Calculated properties

Compound & System & Method & Remark & Standard Gibbs free energy change at 25 °C [kJ mol⁻¹] \\
\hline
aqueous conversion of [WO3(C2H4O2)(H2O)]²⁻ (distorted octahedral, singlet, ligand bound by 2 alcohol O) to [WO3(C2H4O2)]²⁻ (trigonal bipyramidal, singlet, ligand bound by 2 alcohol O) & balanced by liquid water; ligand, in any protonation state: ethylene glycol & ωB97M-V/SMD//B3LYP-D4 with no outer waters & not checked against measurements & -13.0 \\
the aqueous conversion of [Y(SO4)2(H2O)7]⁻ (capped square antiprismatic, singlet, ligand bound by 2 sulfuryl O) to [Y(SO4)2(H2O)6]⁻ (dodecahedral, singlet, ligand bound by 2 sulfuryl O) & balanced by liquid water; ligand, in any protonation state: sulfate & ωB97M-V/SMD//B3LYP-D4 with no outer waters & not checked against measurements & -4.1 \\